wurtzite AlN, nitrogen–aluminum divacancy (V(N)–V(Al)), charge -1, spin 1/2, about Cs symmetry, nucleus: N with 4 Al at 1.84 to 1.93 Å, 3.13 Å from the atom with the most spin, mean of 2 alike | PBEsol on HSE06 geometries | isotropic ¹⁴N hyperfine coupling a: 5.60 MHz | axial ¹⁴N hyperfine coupling b (A∥ = a + 2b): 1.51 MHz | quadrupole coupling eQVzz/h of ¹⁴N: 0.44 MHz | net spin on the atom (in its Voronoi cell): 0.031 electrons
inward H diffusion at Mo(110), H overlayer of areal density 14.3 nm⁻² (8 atoms per cell), most weakly held atom penetrating from its optimal site no more than 2.15 Å beneath the surface to its optimal site 2.15 to 4.3 Å beneath it, remainder left adsorbed | r2SCAN+rVV10 on rescaled rev-vdW-DF2 geometries (remark: not checked against measurements) | overall barrier (without zero-point energy): 0.46 eV
fluorinated α-Al2O3(0001), θ(F) = 10.2 nm⁻², top Al atom (originally bonded to 3 F and 3 O) carrying 2 C2H5 (the surface has 2 F fewer), surface: rebuilt, cell area: 1.37 nm² | r2SCAN+rVV10 (remark: a state may be metastable; the starting site has a lower form; the surface has many rebuilt forms, and lower ones may exist) | Bader charge of the Al atom: 2.47 e | total Bader charge of the ligands: -1.47 e | outward displacement of the Al atom: 0.70 Å | length of the Al atom's shortest bond to the surface: 1.85 Å | number of the Al atom's remaining bonds to the surface: 2
a single Sn adatom on monolayer MoS2 | r2SCAN+rVV10 (remark: this method missed its lab check on barriers; functionals disagree on its spin) | hopping diffusion barrier in the easiest direction: 0.195 eV
a-InGaZnO4 (cooling rate 270 K/ps), interstitial H (charge 0; as H on metal; nearest metals Zn at 1.7 Å, Zn at 1.9 Å, In at 2.7 Å, Ga at 2.9 Å and Ga at 3.1 Å) | LAK on r2SCAN geometries (remark: not checked against measurements; a learned potential made the glass; the structure isn't a minimum in HSE06; this form is never the stable one in HSE06) | standard deviation of the whole ESR pattern from In, Ga and H hyperfine splittings: 13.6 mT | standard deviation of the whole ESR pattern from In, Ga and H hyperfine splittings (without the nucleus that adds most): 8.1 mT | participation ratio of the spin (as a share of a cell of about 170 atoms): 0.067
α-cristobalite SiO2(101) with 4.9 Q³ silanols per nm², ordered monolayer of the aminosilane C22H49NSi (O-H* + R-SiMe2(NMe2) → O-SiMe2R* + HNMe2, R = octadecyl), coverage 2.45 molecules nm⁻², 2 per surface cell | BEEF-vdW on rev-vdW-DF2 geometries (remark: this kind of calculation missed its lab check; such changes were mostly too negative) | change in work function on coating (the step in the vacuum level, with no band bending): -0.64 eV
pre-reactive complex for gas-phase ligand exchange between SiH2Cl2 and AlCl3 to form SiHCl3 and AlHCl2, spin-zero state | ωB97M-V//ωB97X-D3(BJ) (remark: not checked against measurements) | enthalpy at 298 K relative to the separated reactants: -43.8 kJ/mol
Ga2O3 with an amorphous structure, Ga atom (bonded to 5 O; 3.97 Å from the defect) at an O vacancy (charge +2; the missing O was bonded to 3 Ga; nearest metals Ga at 2.1 Å, Ga at 2.1 Å, Ga at 2.3 Å, Ga at 2.7 Å and Ga at 3.1 Å) | HSE06 on r2SCAN geometries (remark: such values missed their lab check; a learned potential made the glass) | quadrupole coupling C_Q of ⁷¹Ga: 28.3 MHz